Formula & Space group & System & Method & Result \\
\hline
NiCuTe & F$\bar{4}$3m & - & vdW-DF3-opt1 & lowest zone-center optical phonon frequency (negative if imaginary) 123.6 1/cm \\
Ta$_{2}$ZrCN$_{2}$ & P3m1 & - & PBEsol & lowest zone-center optical phonon frequency (negative if imaginary) 97.57 1/cm \\
Al4NP2As & Pm & on the lattice of Ga4NP2As & PBEsol & lowest zone-center optical phonon frequency (negative if imaginary) 81.25 1/cm \\
Ti$_{3}$Si & Pm$\bar{3}$n & - & PET-OMat-S (machine-learned potential) & lowest zone-center optical phonon frequency (negative if imaginary) 154.6 1/cm \\
SrPb$_{2}$O$_{2}$Br$_{2}$ & C2/m & - & r2SCAN+rVV10 & lowest zone-center optical phonon frequency (negative if imaginary) 45.27 1/cm \\
Sc$_{3}$Ir$_{2}$Cu & P4/mmm & - & PBEsol & lowest zone-center optical phonon frequency (negative if imaginary) 80.65 1/cm; phonon-limited basal-plane resistivity at 300 K 13.44 uOhm cm; c-axis ρ$_{e}$-ph at 300 K 9.821 uOhm cm; electron-phonon coupling strength λ 0.256; electronic MFP λ$_{e}$ (T = 300 K) 14.27 nm \\
TaCo$_{2}$Al & Fm$\bar{3}$m & biaxial ε$_{∥}$ = -1.5%, (001) plane & HSE06 & lowest zone-center optical phonon frequency (negative if imaginary) 199.6 1/cm \\
rocksalt InAs & - & -1.5% axial strain in the [110] direction & PBEsol & lowest zone-center optical phonon frequency (negative if imaginary) 120.3 1/cm \\
TiMo$_{3}$Si$_{2}$C$_{6}$ & P3m1 & -0.75% axial strain in the [0001] direction & MACE-MPA-0 (machine-learned potential) & lowest zone-center optical phonon frequency (negative if imaginary) -126.8 1/cm \\
Ti$_{4}$NiZn & P4/mmm & - & PET-OMat-S (machine-learned potential) & lowest zone-center optical phonon frequency (negative if imaginary) 118.7 1/cm \\
HfPdTe$_{4}$ & P$\bar{3}$m1 & - & PBEsol & lowest zone-center optical phonon frequency (negative if imaginary) 27.08 1/cm; phonon-limited basal-plane resistivity at 300 K 32.52 uOhm cm; c-axis ρ$_{e}$-ph at 300 K 58.23 uOhm cm; electron-phonon coupling strength λ 0.272; electronic MFP λ$_{e}$ (T = 300 K) 11.71 nm \\
MgY2ScN & P4/mmm & - & SevenNet-0 (machine-learned potential) & lowest zone-center optical phonon frequency (negative if imaginary) 96.28 1/cm \\
Sc6Ga2O & Fm-3m & - & MACE-MPA-0 (machine-learned potential) & lowest zone-center optical phonon frequency (negative if imaginary) 45.01 1/cm \\
ordered Mo$_{0.4}$W$_{0.6}$C & Amm2 & - & MACE-MPA-0 (machine-learned potential) & lowest zone-center optical phonon frequency (negative if imaginary) 121.9 1/cm \\
CsRbZn$_{2}$As$_{2}$ & P$\bar{3}$m1 & - & PBEsol & lowest zone-center optical phonon frequency (negative if imaginary) 45.21 1/cm; average lattice thermal conductivity at 300 K 2.223 W/mK; 300 K lattice thermal conductivity (LTC) transverse to the c axis 2.884 W/mK; c-axis component of the lattice thermal conductivity tensor at 300 K 0.899 W/mK; average lattice thermal conductivity of the isotopically pure crystal at 300 K 2.255 W/mK \\
IrAgCu$_{2}$ & P4/mmm & pressurized to 10 GPa & PET-OMat-S (machine-learned potential) & lowest zone-center optical phonon frequency (negative if imaginary) 99.12 1/cm \\
TaTiSi$_{2}$C$_{4}$ & P3m1 & - & r2SCAN & lowest zone-center optical phonon frequency (negative if imaginary) 78.51 1/cm \\
Hf$_{2}$Ti$_{2}$O & P4/mmm & [110] axis strained by +2%, remaining dimensions unchanged & HSE06 & lowest zone-center optical phonon frequency (negative if imaginary) 111.7 1/cm \\
TaGaSeCl$_{4}$ & C2 & - & rVV10 & lowest zone-center optical phonon frequency (negative if imaginary) 26.98 1/cm \\
α-TiCr$_{2}$ & - & sheared by +1.12% between the [001] and [110] axes & HSE06 & lowest zone-center optical phonon frequency (negative if imaginary) 242.1 1/cm \\
Cd$_{3}$ZnS$_{3}$Te & P3m1 & (0001) biaxial strain, ε$_{∥}$ = +3%, ε$_{⊥}$ = 0 & PBEsol & lowest zone-center optical phonon frequency (negative if imaginary) 27.92 1/cm \\
LaSn$_{2}$Sb & P4/mmm & - & PBEsol & lowest zone-center optical phonon frequency (negative if imaginary) 63.02 1/cm \\
TaVAsP & Imm2 & - & PET-OMat-S (machine-learned potential) & lowest zone-center optical phonon frequency (negative if imaginary) 136.7 1/cm \\
HfZr$_{2}$Ni & P4/mmm & with the lattice vectors of HfZr$_{2}$Pd & HSE06 & lowest zone-center optical phonon frequency (negative if imaginary) 82.98 1/cm \\